Calculations on the etch step (*O)2Si(OH)2 + HF(g) → (*O)2SiF(OH) + H2O(g) (HF replacing OH) on amorphous SiO2 slab with an areal density of 4.1 OH per nm² (one Si at the site coordinated before the step to O at 1.60, 1.63, 1.64 and 1.64 Å, 1.45 nm² simulation cell) with r²SCAN+rVV10 (remark: not checked against measurements; one patch of a glass that a learned potential made; one site of one small amorphous model; the surface is metastable, as it has a lower form) yield an adsorption energy of the reactant in the initial state, negative when bound of -0.78 eV.